Relaxed structures from a DFT study of As on Ga's site near the interface of Al2O3 on cation-terminated In0.5Ga0.5As(001)

They can include metastable forms and reference structures, such as a clean host or a free molecule. Learned potentials proposed many of the starting structures, and made any amorphous part.

A periodic cell (Al58As49Ga27H2In28O98, charge -1, net moment 1 μB), relaxed in r2SCAN:
262
Lattice="11.849 0 0 0 11.7451 0 0.4268 0.5867 31.418" pbc="T T T"
In 6.54 5.632 0.022
In 0.479 0.112 0.072
Ga 9.105 3.134 0.097
O 7.882 10.592 0.137
Ga 2.68 3.307 0.246
In 11.437 6.605 0.274
In 6.137 0.063 0.458
Ga 2.924 9.171 0.864
Ga 8.982 9.272 0.854
As 4.399 4.739 1.507
As 7.657 1.813 1.647
As 10.269 4.708 1.658
As 1.697 1.667 1.831
As 1.561 7.465 1.82
As 7.546 7.465 1.75
As 10.564 10.771 1.879
As 4.437 10.629 2.012
In 0.061 3.216 3.126
In 5.935 3.267 3.078
Ga 9.029 0.36 3.206
Ga 3.116 6.077 3.179
Ga 8.899 6.07 3.247
In 6.015 8.962 3.291
In 0.098 9.108 3.318
Ga 3.02 0.345 3.403
As 1.707 4.635 4.623
As 7.656 10.544 4.612
As 4.478 1.797 4.717
As 10.313 1.824 4.693
As 7.533 4.624 4.688
As 4.345 7.582 4.717
As 10.315 7.564 4.672
As 1.702 10.54 4.791
In 6.055 0.239 6.133
In 0.114 6.116 6.121
Ga 8.975 9.074 6.123
In 11.888 0.3 6.152
Ga 3.05 3.217 6.157
Ga 8.931 3.206 6.171
In 5.983 6.129 6.168
Ga 3.045 9.067 6.225
As 7.602 1.724 7.645
As 1.66 1.757 7.598
As 10.343 4.648 7.585
As 4.397 4.666 7.64
As 1.671 7.59 7.64
As 7.592 7.632 7.588
As 4.441 10.542 7.62
As 10.325 10.531 7.609
Ga 3.021 0.266 9.035
Ga 8.972 6.129 9.006
Ga 8.971 0.245 9.094
In 5.992 3.194 9.121
In 11.918 3.197 9.118
Ga 3.042 6.129 9.103
In 6.016 9.075 9.118
In 11.907 9.059 9.104
As 4.341 1.726 10.518
As 7.614 4.721 10.514
As 10.343 7.503 10.512
As 1.668 10.556 10.517
As 10.333 1.705 10.585
As 1.659 4.697 10.567
As 4.421 7.573 10.567
As 7.633 10.528 10.572
In 5.992 0.295 11.972
Ga 3.015 3.213 12.004
Ga 8.99 3.273 11.984
Ga 3.004 9.049 11.966
Ga 9.013 8.967 11.971
In 11.967 0.261 12.076
In 6.051 6.147 12.084
In 11.931 6.125 12.109
As 7.446 1.976 13.364
As 10.452 10.324 13.401
As 4.395 10.496 13.365
As 1.64 1.836 13.521
As 4.399 4.663 13.482
As 1.669 7.648 13.542
As 10.375 4.605 13.574
As 7.657 7.603 13.572
As 8.301 11.45 14.114
Ga 3.058 12.001 14.746
Ga 3.029 6.108 14.911
In 5.976 9.13 14.943
Ga 9.011 6.064 15.037
In 5.948 3.28 15.072
In 11.881 8.989 15.127
In 11.835 3.107 15.228
As 4.508 1.479 16.324
As 1.623 10.742 16.269
As 7.462 10.781 16.34
As 10.259 1.369 16.434
As 4.479 7.519 16.384
As 1.75 4.686 16.466
As 7.709 4.548 16.552
As 10.394 7.426 16.674
Ga 2.925 9.062 17.404
Ga 8.804 9.122 17.488
Ga 3.084 2.92 17.629
In 6.452 6.455 17.775
In 0.338 0.609 18.019
Ga 9.017 2.739 17.998
O 1.544 8.014 18.157
In 6.09 0.463 18.299
In 0.531 6.187 18.295
O 7.397 8.188 18.374
O 1.675 2.134 18.623
O 7.874 1.501 18.949
O 4.361 3.348 18.948
H 9.629 3.705 19.053
O 2.862 10.017 19.1
O 8.784 10.172 19.121
O 3.387 6.035 19.521
O 4.352 0.723 19.624
Al 1.384 9.012 19.582
Al 7.249 9.318 19.745
O 5.761 10.275 19.689
O 0.769 4.64 19.78
Al 4.61 4.862 19.778
O 6.094 5.862 19.785
O 11.527 9.341 19.833
O 11.715 11.759 19.985
Al 1.196 2.974 20.086
Al 10.234 10.655 20.122
Al 4.075 10.802 20.148
O 11.822 6.973 20.486
Al 4.403 2.273 20.582
Al 8.052 1.492 20.753
O 11.51 2.513 20.832
O 6.308 2.22 20.912
Al 3.132 6.838 20.999
O 2.288 8.339 20.956
O 9.617 0.513 21.122
O 2.64 2.951 21.111
O 7.24 8.231 21.189
Al 0.503 5.532 21.256
Al 11.046 8.357 21.337
O 4.796 4.053 21.374
Al 6.237 6.737 21.351
O 9.636 9.571 21.425
O 8.604 3.114 21.517
Al 11.472 0.848 21.625
O 3.233 10.638 21.812
Al 10.337 3.297 21.945
Al 6.749 3.711 21.908
O 7.386 11.946 21.93
O 2.169 5.686 22.011
O 4.591 6.956 21.988
O 4.342 1.23 22.187
O 11.003 4.921 22.238
O 1.288 0.939 22.398
Al 3.115 4.101 22.441
O 6.97 5.463 22.355
O 9.93 7.41 22.475
Al 8.533 8.576 22.491
O 0.371 9.071 22.531
Al 2.19 9.269 22.473
Al 6.025 1.115 22.605
Al 9.021 11.508 22.804
Al 2.915 12.13 22.821
O 10.901 11.468 23.048
O 11.05 2.348 23.268
O 6.559 2.723 23.365
Al 10.32 6.042 23.483
O 1.648 3.761 23.616
O 2.916 8.117 23.64
O 4.201 4.768 23.701
O 8.585 9.982 23.674
Al 1.074 2.077 23.795
Al 3.843 6.576 23.796
O 7.637 7.705 23.831
Al 11.84 10.24 23.824
O 8.873 1.181 23.957
Al 7.318 6.003 24.039
O 1.821 10.345 24.083
O 8.992 5.19 24.242
O 6.202 0.48 24.379
O 2.834 1.298 24.367
O 11.789 6.373 24.443
Al 7.366 1.794 24.601
Al 1.219 5.119 24.731
O 5.309 6.824 24.74
Al 10.351 1.686 24.899
Al 2.431 8.992 25.102
Al 8.205 8.952 25.095
O 12.129 1.462 25.242
Al 5.077 4.671 25.245
O 11.051 9.563 25.242
O 6.838 4.806 25.252
O 2.665 5.952 25.258
O 6.382 9.557 25.393
O 9.501 7.575 25.559
Al 8.57 4.151 25.712
Al 11.433 7.777 25.706
O 10.267 3.363 25.793
Al 6.111 11.239 25.85
Al 3.73 1.473 25.885
Al 5.424 8.171 25.895
O 4.663 3.04 25.968
O 7.857 2.532 26.072
O 1.274 8.319 26.22
O 3.757 8.768 26.225
O 9.782 0.505 26.279
O 1.066 4.312 26.314
O 4.606 11.812 26.544
O 8.617 9.71 26.695
Al 10.313 10.512 26.698
Al 0.778 1.052 26.845
O 4.565 5.369 26.91
Al 2.653 5.113 27.021
O 2.431 1.497 27.129
Al 11.452 3.666 27.094
O 11.168 6.57 27.053
Al 9.404 6.657 27.057
O 6.596 7.482 27.085
O 12.131 11.178 27.066
O 6.98 12.056 27.207
O 8.75 5.048 27.259
Al 8.49 1.285 27.37
Al 2.628 8.099 27.601
Al 4.889 3.669 27.737
O 11.583 2.069 27.875
O 1.947 6.456 27.988
Al 7.651 8.845 28.032
Al 5.626 6.339 28.131
O 3.137 3.817 28.213
O 10.844 9.455 28.212
Al 12.136 6.207 28.45
O 4.19 7.564 28.415
O 6.074 9.717 28.441
Al 5.443 12.106 28.353
O 4.946 2.095 28.468
O 8.821 2.67 28.539
O 6.295 4.62 28.48
O 8.884 7.469 28.467
Al 0.389 10.414 28.621
Al 8.039 4.224 28.722
O 11.774 4.496 28.691
O 1.985 9.527 28.693
Al 3.113 1.96 28.764
O 9.261 12.055 28.827
O 3.739 11.906 29.15
Al 10.593 1.404 29.233
Al 5.216 8.571 29.435
Al 10.01 8.478 29.46
O 8.456 9.508 29.516
O 6.211 7.121 29.748
O 11.456 7.189 29.677
O 11.775 11.767 29.723
Al 3.048 10.478 29.767
Al 8.096 11.165 29.794
O 6.539 12.03 29.831
O 1.741 2.13 29.915
Al 0.659 3.534 30.024
O 8.347 4.756 30.433
O 10.912 2.674 30.57
O 4.201 9.385 30.59
H 4.137 3.231 30.691
O 1.511 4.65 31.068
O 10.463 8.806 31.181
O 2.154 10.779 31.249

A periodic cell (Al58As49Ga27H2In28O98, charge -1, net moment 1 μB), relaxed in r2SCAN:
262
Lattice="11.849 0 0 0 11.7451 0 0.4268 0.5867 31.418" pbc="T T T"
In 6.541 5.619 0.019
In 0.468 0.11 0.06
Ga 9.106 3.129 0.1
O 7.875 10.584 0.131
Ga 2.674 3.299 0.241
In 11.438 6.595 0.271
In 6.133 0.057 0.453
Ga 8.976 9.264 0.847
Ga 2.916 9.168 0.859
As 4.394 4.731 1.501
As 7.653 1.805 1.645
As 10.266 4.703 1.659
As 7.54 7.457 1.743
As 1.687 1.659 1.823
As 1.557 7.46 1.818
As 10.557 10.764 1.872
As 4.431 10.624 2.007
In 0.053 3.205 3.121
In 5.927 3.258 3.071
Ga 9.025 0.35 3.202
Ga 3.112 6.069 3.174
Ga 8.89 6.063 3.242
In 6.007 8.952 3.281
In 0.088 9.1 3.311
Ga 3.009 0.338 3.394
As 1.7 4.624 4.616
As 7.65 10.53 4.604
As 4.466 1.787 4.708
As 10.307 1.813 4.691
As 7.525 4.614 4.682
As 4.338 7.574 4.712
As 10.307 7.554 4.666
As 1.69 10.532 4.784
In 6.046 0.228 6.115
Ga 3.039 3.206 6.149
In 0.104 6.102 6.109
Ga 8.965 9.06 6.118
In 11.88 0.288 6.153
Ga 8.922 3.194 6.164
In 5.974 6.119 6.16
Ga 3.034 9.059 6.215
As 1.653 1.746 7.599
As 7.588 1.708 7.631
As 10.336 4.633 7.578
As 4.384 4.655 7.63
As 1.656 7.58 7.625
As 7.585 7.615 7.586
As 4.436 10.533 7.606
As 10.309 10.52 7.606
Ga 3.03 0.261 9.028
Ga 8.972 6.115 9.003
Ga 8.955 0.236 9.09
In 5.989 3.19 9.103
In 11.897 3.175 9.116
Ga 3.024 6.119 9.085
In 11.899 9.049 9.092
In 5.998 9.058 9.105
As 4.348 1.729 10.517
As 7.611 4.7 10.509
As 10.332 7.501 10.511
As 4.406 7.555 10.55
As 1.68 10.537 10.495
As 10.306 1.686 10.581
As 1.639 4.688 10.55
As 7.604 10.512 10.567
In 5.965 0.273 11.969
Ga 2.996 3.214 11.991
Ga 8.941 3.226 11.994
Ga 8.953 8.936 11.953
Ga 3 9.027 11.953
In 11.935 11.946 12.029
In 6.034 6.127 12.056
In 11.911 6.106 12.103
As 7.458 1.863 13.399
As 10.399 10.287 13.36
As 4.371 10.492 13.363
As 1.591 1.813 13.458
As 4.398 4.65 13.464
As 1.667 7.625 13.527
As 10.337 4.593 13.566
As 7.632 7.575 13.558
Ga 3.031 0.291 14.717
As 9.193 0.423 14.69
Ga 3.095 6.161 14.903
In 6.091 9.253 14.901
In 5.909 3.205 15.037
Ga 9 6.064 15.053
In 11.82 8.933 15.081
In 11.943 3.213 15.169
As 1.565 10.721 16.192
As 7.64 10.951 16.232
As 4.464 1.442 16.319
As 4.524 7.661 16.34
As 7.622 4.569 16.524
As 1.832 4.734 16.47
As 10.447 1.683 16.719
As 10.357 7.426 16.697
Ga 2.886 9.102 17.404
Ga 8.796 9.2 17.485
Ga 3.112 2.924 17.623
In 6.412 6.514 17.763
In 0.508 0.497 18.099
Ga 8.944 3.007 18.118
O 1.549 8.002 18.152
In 6.127 0.498 18.337
In 0.507 6.183 18.26
O 7.357 8.269 18.317
O 1.696 2.152 18.623
O 4.389 3.344 18.942
O 7.968 1.642 18.978
H 9.59 4.031 19.097
O 2.767 10.069 19.087
O 8.752 10.206 19.146
O 3.425 6.042 19.511
O 4.311 0.72 19.649
Al 1.35 8.973 19.591
Al 7.205 9.331 19.748
O 0.778 4.664 19.77
Al 4.639 4.86 19.771
O 6.12 5.871 19.772
O 11.492 9.346 19.805
O 5.668 10.172 19.777
O 11.731 11.755 20.028
Al 1.198 2.996 20.08
Al 10.221 10.677 20.137
Al 4.03 10.794 20.15
O 11.864 7.015 20.492
Al 4.401 2.268 20.586
Al 8.08 1.516 20.771
O 11.511 2.53 20.821
O 6.315 2.212 20.917
O 2.32 8.352 20.949
Al 3.162 6.848 20.986
O 9.634 0.527 21.141
O 2.644 2.971 21.104
Al 0.526 5.559 21.248
O 7.277 8.217 21.173
Al 6.257 6.741 21.344
Al 11.042 8.378 21.337
O 4.814 4.057 21.369
O 9.646 9.601 21.449
O 8.614 3.134 21.536
Al 11.473 0.875 21.655
O 3.212 10.653 21.823
Al 10.349 3.321 21.942
Al 6.747 3.713 21.912
O 7.401 11.951 21.929
O 2.191 5.7 22.001
O 4.612 6.963 21.987
O 4.344 1.251 22.205
O 11.024 4.943 22.229
O 1.294 0.961 22.405
Al 3.124 4.112 22.436
O 6.979 5.463 22.351
O 9.937 7.421 22.47
Al 8.536 8.584 22.492
O 0.378 9.093 22.515
Al 2.195 9.277 22.472
Al 6.032 1.115 22.598
Al 9.027 11.507 22.813
Al 2.919 12.146 22.823
O 10.906 11.485 23.082
O 11.059 2.352 23.255
O 6.562 2.724 23.368
Al 10.332 6.053 23.478
O 1.655 3.776 23.613
O 2.919 8.119 23.638
O 4.21 4.775 23.696
O 8.582 9.985 23.684
Al 1.09 2.091 23.805
Al 3.853 6.583 23.786
O 7.639 7.705 23.826
Al 11.846 10.243 23.83
O 8.873 1.189 23.957
Al 7.336 6.001 24.031
O 1.818 10.342 24.096
O 9.007 5.191 24.234
O 6.207 0.478 24.375
O 2.833 1.307 24.375
O 11.798 6.383 24.442
Al 7.365 1.796 24.604
Al 1.227 5.128 24.732
O 5.308 6.82 24.748
Al 10.357 1.681 24.888
Al 8.204 8.948 25.097
Al 2.434 8.989 25.105
O 12.134 1.477 25.245
Al 5.084 4.688 25.243
O 6.849 4.811 25.246
O 11.053 9.556 25.242
O 2.675 5.953 25.261
O 6.382 9.553 25.397
O 9.5 7.57 25.558
Al 8.577 4.149 25.705
Al 11.436 7.778 25.709
O 10.269 3.36 25.784
Al 6.11 11.238 25.844
Al 3.735 1.481 25.887
Al 5.424 8.168 25.901
O 4.668 3.049 25.964
O 7.857 2.533 26.078
O 1.278 8.316 26.224
O 3.758 8.769 26.229
O 9.786 0.501 26.273
O 1.07 4.316 26.312
O 4.608 11.815 26.542
O 8.62 9.705 26.698
Al 10.315 10.509 26.697
Al 0.78 1.053 26.846
O 4.573 5.372 26.915
Al 2.659 5.115 27.02
O 2.434 1.5 27.13
Al 11.454 3.664 27.085
O 11.171 6.568 27.052
Al 9.407 6.652 27.056
O 6.6 7.48 27.088
O 12.132 11.178 27.061
O 6.98 12.053 27.202
O 8.76 5.04 27.256
Al 8.492 1.276 27.36
Al 2.63 8.1 27.603
Al 4.896 3.67 27.733
O 11.584 2.071 27.873
O 1.951 6.454 27.991
Al 7.656 8.838 28.033
Al 5.632 6.337 28.134
O 3.143 3.819 28.212
O 10.848 9.452 28.21
Al 5.444 12.108 28.348
Al 12.139 6.203 28.447
O 4.194 7.564 28.416
O 6.082 9.714 28.448
O 4.949 2.096 28.464
O 8.849 2.66 28.54
O 6.307 4.614 28.477
O 8.888 7.461 28.467
Al 12.236 10.418 28.619
Al 8.051 4.214 28.718
O 11.773 4.494 28.686
O 1.985 9.529 28.692
Al 3.116 1.963 28.763
O 9.255 12.044 28.817
O 3.742 11.907 29.149
Al 10.57 1.419 29.221
Al 5.218 8.568 29.438
Al 10.014 8.472 29.458
O 8.461 9.5 29.518
O 11.46 7.184 29.675
O 11.764 11.774 29.715
O 6.21 7.115 29.751
Al 3.048 10.479 29.764
Al 8.091 11.156 29.787
O 6.539 12.032 29.826
O 1.743 2.131 29.913
Al 0.656 3.531 30.018
O 8.351 4.745 30.431
O 10.91 2.674 30.57
O 4.199 9.384 30.589
H 4.135 3.223 30.69
O 1.506 4.647 31.065
O 10.464 8.797 31.182
O 2.15 10.779 31.243

A periodic cell (Al58As49Ga27H2In28O98, charge -1, net moment 1 μB), relaxed in r2SCAN:
262
Lattice="11.849 0 0 0 11.7451 0 0.4268 0.5867 31.418" pbc="T T T"
In 6.544 5.634 0.024
In 0.471 0.114 0.07
Ga 9.109 3.14 0.103
O 7.892 10.6 0.133
Ga 2.681 3.309 0.239
In 11.444 6.611 0.274
In 6.146 0.069 0.459
Ga 2.925 9.176 0.865
Ga 8.99 9.279 0.852
As 4.404 4.739 1.501
As 7.666 1.816 1.651
As 10.279 4.713 1.657
As 7.556 7.469 1.743
As 1.704 1.668 1.821
As 1.569 7.465 1.819
As 10.569 10.774 1.882
As 4.445 10.632 2.007
In 0.074 3.218 3.12
In 5.942 3.271 3.075
Ga 9.039 0.366 3.212
Ga 3.128 6.078 3.177
Ga 8.908 6.076 3.242
In 6.027 8.966 3.284
In 0.106 9.109 3.315
Ga 3.028 0.35 3.395
As 1.72 4.633 4.618
As 7.665 10.546 4.611
As 4.487 1.797 4.71
As 10.335 1.826 4.691
As 7.545 4.627 4.678
As 4.361 7.584 4.709
As 10.325 7.567 4.668
As 1.713 10.542 4.781
In 6.063 0.243 6.131
In 0.125 6.116 6.112
Ga 8.991 9.081 6.12
In 11.906 0.296 6.156
Ga 3.062 3.214 6.152
Ga 8.95 3.212 6.157
In 6.001 6.134 6.161
Ga 3.059 9.07 6.211
As 7.631 1.721 7.623
As 1.682 1.752 7.601
As 4.413 4.666 7.626
As 10.354 4.652 7.577
As 1.687 7.591 7.62
As 7.61 7.637 7.58
As 4.444 10.545 7.613
As 10.34 10.532 7.612
Ga 8.995 6.146 9.002
Ga 3.041 0.265 9.053
Ga 8.99 0.258 9.101
In 6.035 3.205 9.086
In 11.915 3.179 9.104
Ga 3.054 6.13 9.081
In 6.032 9.088 9.103
In 11.934 9.056 9.096
As 4.427 1.718 10.495
As 1.671 4.681 10.528
As 7.638 4.729 10.501
As 10.378 7.5 10.513
As 4.441 7.572 10.536
As 1.665 10.561 10.529
As 10.36 1.693 10.594
As 7.673 10.499 10.557
Ga 3.051 3.194 11.926
Ga 3.016 9.034 11.928
In 6.075 0.281 11.955
Ga 8.995 3.261 11.968
Ga 9.114 9.006 11.988
In 11.951 6.089 12.095
In 6.066 6.155 12.059
In 11.873 11.882 12.142
As 4.418 10.516 13.303
As 1.694 1.786 13.386
As 7.461 1.984 13.362
As 4.346 4.713 13.414
As 7.704 7.591 13.534
As 1.658 7.66 13.507
As 10.137 10.524 13.542
As 10.36 4.603 13.586
Ga 3.094 12.018 14.708
In 6.046 9.177 14.811
Ga 3.034 6.163 14.894
In 11.787 9.083 14.934
In 5.886 3.331 14.97
In 11.959 3.087 15.081
Ga 9.003 6.075 15.078
As 8.581 1.123 15.723
As 10.939 0.754 15.928
As 1.665 10.683 16.175
As 4.513 1.503 16.29
As 4.523 7.616 16.341
As 1.778 4.681 16.438
As 7.462 10.775 16.402
As 7.6 4.585 16.546
As 10.429 7.473 16.638
Ga 2.909 9.061 17.405
Ga 8.843 9.125 17.548
Ga 3.098 2.92 17.618
Ga 8.64 2.51 17.766
In 6.402 6.507 17.774
In 0.517 0.465 18.131
In 0.506 6.175 18.223
O 1.56 7.978 18.162
In 5.981 12.079 18.283
H 9.926 3.045 18.449
O 7.393 8.214 18.38
O 1.673 2.155 18.618
O 7.735 1.397 18.982
O 4.363 3.335 18.953
O 2.782 10.032 19.106
O 8.775 10.179 19.17
O 3.404 6.033 19.514
O 4.303 0.696 19.637
Al 1.345 8.949 19.595
O 5.691 10.222 19.722
O 0.741 4.666 19.753
Al 4.619 4.854 19.775
O 6.098 5.868 19.786
Al 7.223 9.327 19.762
O 11.497 9.352 19.821
Al 1.179 3.001 20.073
O 11.723 11.763 20.064
Al 10.226 10.677 20.16
Al 4.013 10.775 20.171
O 11.846 7.019 20.498
Al 4.384 2.261 20.583
Al 8.017 1.475 20.764
O 11.498 2.535 20.822
O 6.28 2.212 20.938
Al 3.139 6.832 20.993
O 2.303 8.338 20.964
O 9.599 0.527 21.139
O 2.624 2.966 21.102
Al 0.497 5.555 21.238
O 7.24 8.235 21.2
Al 11.032 8.375 21.349
O 4.789 4.058 21.375
Al 6.234 6.741 21.355
O 8.59 3.127 21.462
O 9.639 9.597 21.467
Al 11.454 0.889 21.678
O 3.21 10.637 21.835
Al 10.319 3.313 21.928
Al 6.723 3.715 21.909
O 7.363 11.936 21.946
O 2.162 5.685 21.996
O 4.588 6.959 21.995
O 4.317 1.233 22.198
O 10.993 4.936 22.219
O 1.281 0.955 22.42
Al 3.105 4.108 22.438
O 6.963 5.463 22.357
O 9.92 7.416 22.475
Al 8.524 8.584 22.507
O 0.365 9.09 22.531
Al 2.179 9.265 22.481
Al 6.004 1.121 22.614
Al 9.004 11.508 22.82
Al 2.899 12.126 22.844
O 10.883 11.485 23.086
O 11.034 2.342 23.243
O 6.554 2.731 23.371
Al 10.317 6.046 23.479
O 1.64 3.773 23.618
O 2.904 8.117 23.65
O 4.192 4.772 23.702
O 8.566 9.986 23.694
Al 1.085 2.089 23.812
Al 3.837 6.581 23.801
O 7.629 7.705 23.839
Al 11.833 10.25 23.835
O 8.852 1.194 23.957
Al 7.319 6.001 24.04
O 1.813 10.352 24.095
O 8.991 5.187 24.236
O 6.182 0.489 24.388
O 2.826 1.306 24.385
O 11.783 6.378 24.441
Al 7.348 1.801 24.613
Al 1.214 5.127 24.737
O 5.299 6.824 24.75
Al 10.341 1.681 24.889
Al 8.192 8.949 25.109
Al 2.423 8.996 25.112
O 12.119 1.478 25.244
Al 5.072 4.68 25.247
O 11.043 9.56 25.246
O 6.836 4.81 25.253
O 2.661 5.955 25.265
O 6.371 9.556 25.4
O 9.492 7.573 25.565
Al 8.567 4.151 25.711
Al 11.425 7.778 25.711
O 10.261 3.363 25.783
Al 3.729 1.478 25.899
Al 5.415 8.171 25.907
Al 6.1 11.239 25.854
O 4.663 3.044 25.968
O 7.849 2.537 26.082
O 1.267 8.319 26.226
O 3.749 8.772 26.233
O 9.774 0.503 26.27
O 1.06 4.314 26.316
O 4.597 11.81 26.553
O 8.61 9.708 26.705
Al 10.305 10.512 26.702
Al 0.77 1.056 26.846
O 4.563 5.371 26.915
Al 2.649 5.114 27.026
O 2.424 1.499 27.135
Al 11.443 3.667 27.09
O 11.164 6.567 27.054
Al 9.4 6.654 27.063
O 6.594 7.481 27.089
O 12.123 11.181 27.063
O 6.973 12.057 27.206
O 8.753 5.043 27.26
Al 8.486 1.28 27.367
Al 2.622 8.101 27.608
Al 4.889 3.67 27.739
O 11.572 2.072 27.872
O 1.943 6.456 27.993
Al 7.648 8.841 28.041
Al 5.626 6.338 28.136
O 3.135 3.818 28.213
O 10.841 9.456 28.212
O 4.188 7.564 28.416
O 6.072 9.716 28.446
Al 5.44 12.106 28.358
O 4.942 2.095 28.466
O 8.833 2.664 28.544
O 6.298 4.617 28.48
Al 12.131 6.205 28.452
O 8.882 7.466 28.473
Al 12.23 10.421 28.622
Al 8.042 4.218 28.725
O 11.767 4.495 28.69
O 1.979 9.531 28.694
Al 3.109 1.962 28.769
O 9.258 12.047 28.816
Al 10.576 1.416 29.23
O 3.737 11.909 29.156
Al 5.212 8.571 29.438
Al 10.011 8.478 29.463
O 8.454 9.504 29.524
O 6.208 7.121 29.749
O 11.452 7.187 29.678
O 11.766 11.775 29.72
Al 3.042 10.481 29.77
Al 8.096 11.163 29.793
O 6.541 12.033 29.831
O 1.736 2.132 29.915
Al 0.655 3.536 30.024
O 8.349 4.754 30.434
O 10.909 2.678 30.572
O 4.196 9.386 30.589
H 4.136 3.238 30.679
O 1.511 4.654 31.061
O 10.475 8.817 31.179
O 2.149 10.781 31.251
